Crystal & Symmetry & Case & Functional & Result \\
\hline
SbAsO$_3$ & P2$_1$/c & 2D sheet, 2 layers & rVV10 & electron affinity χ 2.54 eV \\
HfPt4S2Se8 & Cm & sheet, 1 layer & rVV10 & heat of formation -0.43 eV/atom \\